DFT results

formula  case  functional  remark  energy relative to the start at s = 0.03 Å [meV per 8-atom cell]  energy relative to the start at s = 0.08 Å [meV per 8-atom cell]  energy relative to the start at s = 0.12 Å [meV per 8-atom cell]  energy relative to the start at s = 0.17 Å [meV per 8-atom cell]  energy relative to the start at s = 0.22 Å [meV per 8-atom cell]
single-layer NbOI2 sheet with the NbOI2-type lattice  uniform polarization reversal at fixed lattice, s is the path length over all atoms  r²SCAN+rVV10  not checked against measurements  1.3  7.9  11.2  6.1  3.4